compound	symmetry	case	theory	remark	result
CoCuSbAs	P3m1, No. 156	-	PBEsol	-	density of states within about 0.2 eV of the Fermi level 0.656 states/eV per atom; mean Fermi velocity 4.557 10⁵ m/s
Al3In	R-3m	Sn substituting for In, under -1.5% of biaxial strain in the (111) plane, 11.1% Sn	r2SCAN	-	density of states within about 0.4 eV of the Fermi level 0.400 states/eV per atom
HfSSe	P3m1, No. 156	2D sheet, 4L	PBE+D3(BJ)	-	cleavage energy 0.43 J/m2
GeSb2Se2Te2	R3m, No. 160	-	rev-vdW-DF2	-	bulk modulus 36 GPa
PdNiB (100) surface	Pmn2_1, No. 31	4.6 Å thick	PBE	-	work function 4.79 eV
CdZnTe2	P3m1	-	PBE+D3(BJ)	doubtful: it includes the strain energy of another functional's geometry	energy of formation -0.33 eV/atom
CuAl3	C2/m, No. 12	Sn_Al (next to 8 Al and 4 Cu), substitution level 1/27	RPBE	-	density of states within about 0.4 eV of the Fermi level 0.340 states/eV per atom
Mo2SSe2Te	P-3m1, No. 164	Sb_Se (site 1 of 2), substitution level 1/12	PBE+D3(BJ)	doubtful	net spin moment of the cell 0.494 μB; largest spin moment on one atom 0.054 μB
ordered Sn0.3Si0.7	R3m, No. 160	As_Si (site 7 of 7), dopant: As, 4.76%	PBEsol	-	density of states within about 0.4 eV of the Fermi level 0.132 states/eV per atom
Si (elemental silicon)	-	slab cut parallel to the (001) plane, approx. thickness 10 Å, Ge instead of the outermost Si	optB88-vdW	-	work function 4.30 eV
SrCa2MgPb2 (100) surface	Pmn2_1, No. 31	5.1 Å thick	PBE	-	electron affinity 2.47 eV
RuCS (100) surface	Pmn2_1, No. 31	5.7 Å thick	PBE	-	work function 4.61 eV